Simulation summary

Task: estimate the rev-vdW-DF2 result for Cd substituting for Hg (4-fold site) in HgS (Pmn21) (1 in 12).
Answer: mean distance between the dopant and its 4 nearest neighbours 2.591 Å and relative change in volume per atom -0.250 %